Computed values

Task: estimate the HSE06 result for ordered Ba0.75Ca0.25Tb2PdO5 [No. 79] (remark: 4f levels left out).
Answer: calculated band gap 4.09 eV

Task: estimate the r2SCAN result for a (201)-oriented surface of antiperovskite SrPt3P.
Answer: work function 4.17 eV

Q: What does r2SCAN give for ErRh2B2C [No. 139]?
A: The density is 9.31 g/cm³, the energy above competing phases is 15 meV/atom and the states at Fermi level is 0.33 per eV per atom.

Q: What does VASP (PBEsol, Makov-Payne) give for Ge in Al18Ga28In2N48?
A: The (+/−) depth is -0.792 eV, the correlation energy U is 1.66 eV and the optical ionisation energy is 0.871 eV.

Q: What does HSE06, with the vacuum from r2SCAN+rVV10 give for a (111)-oriented surface of CdGa2Se2S2 [No. 42]?
A: The ionisation energy by HSE06 at the most stable face is 6.37 eV and the electron affinity by HSE06 is 4.34 eV.

Task: estimate the DFT code (PBEsol) result for ZrO2: monoclinic ZrO2 with 1 N, 1 Ti and 1 H added, and 1 Zr removed, in charge state −2, structure ea1702.
Answer: energy from the start -2.24 eV

Q: What does r2SCAN give for Ruddlesden-Popper Sr2CoO4?
A: The formation energy is -2.29 eV per atom.

Q: What does r2SCAN give for ScCuPb [P63mc]?
A: The density is 8.73 g/cm³, the energy above competing phases is 30 meV/atom, the cohesive energy is 3.97 eV/atom and the states at Fermi level is 0.16 per eV per atom.

Task: estimate the r2SCAN result for Ca2NCl [No. 166].
Answer: volume 18.9 Å³ per atom

Task: estimate the PBE result for the H2N–Si(CH2)–Si–NH2 dimer reconstruction.
Answer: strain and crowding energy 1.26 eV per dimer and ionisation energy 3.47 eV

Task: estimate the VASP (PBEsol) result for MoTe2:Nb (N_Nb = 10^18.5 cm⁻³, T_growth = 650 °C, anion share = 0.3) (remark: an upper limit).
Answer: log10 of the compensating charge per cm³ 12

Task: estimate the VASP (mBJ) result for a 20 µm, 9×10¹⁵ cm⁻³ doped 3C-AlGa3N4 drift region.
Answer: breakdown voltage 2690 V, peak field at breakdown 3.10 MV/cm, log10 of the tunnelling current at breakdown -14.1 A/cm² and field at which electrons ionise 10⁴ times per cm 3.87 MV/cm

Q: What does PBE give for the (111) surface of CsCl-type LaZn [Pm-3m]?
A: The surface energy is 0.91 J/m².

Q: What does HSE06 give for K2PbP4O12 [I-4]?
A: The calculated band gap is 6.65 eV.

Q: What does effective-mass theory with HSE06 parameters and dopant level, in ionisation statistics give for GaP doped with magnesium to 1.2×10¹⁶ cm⁻³ and strained by +0.44%?
A: The freeze-out temperature is 114 K.

Q: What does r2SCAN give for Ba2La2Cu13 [No. 166]?
A: The density is 6.07 g/cm³, the energy above competing phases is 52 meV/atom and the cohesive energy is 3.74 eV/atom.